Calculated properties

compound  case  theory  remark  result
bare Mo(110)  reaction Ru(C6H6)(chd) → Ru(C6H6)* + chd* (Ru(C6H6)(chd) = (benzene)(1,3-cyclohexadiene)ruthenium), 1.12 nm² cell  optB88-vdW//r2SCAN+rVV10  not checked against measurements  energy of the adsorbed products relative to the separated reactants -4.55 eV
Ru(0001) at a terrace loading of 6.0 Cl/nm²  etch step *RuCl2 + *Cl → RuCl3(g) (the Ru is an adatom, and takes Cl from the terrace), 1.01 nm² cell  r2SCAN+rVV10  not checked against measurements; the open-shell product is less sure  reaction energy to the separated products 4.41 eV; negative of the adsorption energy of the gaseous product in its most stable adsorbed form found 4.58 eV
the reaction Al(CH3CH(CH2)CH3)(Me-amd)* → Al(Me-amd)* + CH3CH(CH2)CH3* on Al-terminated RuAl(100)  Me-amd: N,N'-dimethylacetamidinate  optB88-vdW//rev-vdW-DF2  this method puts whole depositions too far uphill  reaction energy with each species adsorbed separately 0.37 eV
amorphous SiO2 with 4.1 OH per nm²  reaction O-H* + O-SiH2I* → (O)2SiH2* + HI (later ligand exchange; following O-H* + SiH2I2 → O-SiH2I* + HI; the grafted Si is bonded to one O of the surface), 1.45 nm² cell  rev-vdW-DF2//r2SCAN+rVV10  not checked against measurements; one patch of a glass that a learned potential made  reaction energy to the separated products 0.16 eV; reaction energy to the adsorbed products, before desorption -0.11 eV; E_des of the gaseous product 0.27 eV